DFT results

formula; symmetry; system; method; remark; result
monoclinic Hf2ZrSn3N8; #12; -; DFT (PBEsol); -; energy of mixing from Hf3Sn3N8 and Zr3Sn3N8 in the R-3m structure 0.621 meV/atom
monoclinic AsPS3; #14; -; r2SCAN+D4; doubtful: it includes the strain energy of another functional's geometry; energy of formation -0.24 eV/atom
trigonal InGa5N6; #156; -; DFT (PBE); -; "calculated widest gap near the Fermi level 0.687 eV; calculated gap between filled and empty levels 0.687 eV"
nickel monosilicide; -; (001) slab, thickness t ≈ 11 Å; DFT (PBEsol); -; density of states within about 0.2 eV of the Fermi level 0.376 states/eV per atom
tetragonal TiNiSi2; #123; -; DFT (PBEsol); -; "lattice constant a 3.771 Å; lattice constant c 3.496 Å"
rhombohedral BiSbTe3; #160; ultrathin sheet, 1L nanosheet; PBE0@PBE; doubtful; electron affinity 3.77 eV
Gd2O3; R-3c; (0001) surface, 7.5 Å film; DFT (PBEsol); -; surface energy 1.36 J/m2
SnGe3Si8; P3m1; B substituting for Si (site 4 of 8), 1 in 24; revPBE; -; calculated gap between filled and empty levels 0.000 eV
monoclinic TaWS2Se2; #8; -; PBE+D3(BJ); doubtful; density of states within about 0.4 eV of the Fermi level 0.444 states/eV per atom
hexagonal indium monosulfide; #194; ultrathin sheet, number of layers: 2; vdW-DF-C09; -; cleavage energy 0.39 J/m2
orthorhombic FeNiB2; #31; (100) facet, slab thickness = 4.6 Å; DFT (PBEsol); doubtful; "mean distance to the nearest neighbour 1.936 Å; distance between the film's outermost nuclei 3.150 Å; shortest distance between two atoms 1.827 Å"
orthorhombic ordered Sr0.5Ca0.5H2; #26; -; DFT (PBEsol); -; bulk modulus 45 GPa
Al3In2GaSe6; -; ultrathin sheet; DFT (PBEsol); -; energy of formation -0.59 eV/atom
2H-molybdenum ditelluride; #194; ultrathin sheet, number of layers: 3; LDA (VWN); -; hole mass (harmonic mean over directions) 1.988 m_e
trigonal MgCd3Zn2O6; #156; neutral point defect Zn_Cd (site 3 of 3), pure-element reservoirs, 48-atom supercell; rVV10; doubtful: it includes the strain energy of another functional's geometry; defect formation energy -1.33 eV
tetragonal ordered Cs0.5K0.5F; #123; -; HSE06@PBE; -; calculated smallest direct gap 7.086 eV